DFT results

We ran rev-vdW-DF2 on MoO2I2* + B* -> MoO2I* + BI* on Mo (110) and found that its molybdenum-iodine distance in the activated complex (bond being broken) is 3.46 Å, its d(I–B) at the transition state for the incipient bond is 2.41 Å, its TS imaginary mode frequency with a frozen slab (absolute value) is 46 cm⁻¹, its Q_ads^TS (Bader, net) is -2.82 e and its ZPE correction to Ea,fwd is -0.03 eV.

We ran rev-vdW-DF2 on Mo(NH2)I3* → Mo(NH2)I2* + I* on the Mo/N-terminated β-Mo2N(001) surface (remark: the program warned about an electronic state; further bonds break past the saddle) and found that its molybdenum-iodine distance in the activated complex (bond being broken) is 3.27 Å, its TS imaginary mode frequency with a frozen slab (absolute value) is 50 cm⁻¹, its Q_ads^TS (Bader, net) is -1.01 e and its ZPE correction to Ea,fwd is -0.02 eV.